crystal & symmetry & system & method & result \\
\hline
Y3LuCo4 & Cm & at 2.5 GPa & r2SCAN+SOC & atomic volume 19.1 Å³ per atom \\
Be3HgS3Se & P3m1 & - & DFT-r2SCAN & reciprocal of the direction-averaged inverse hole effective mass 0.673 m0 \\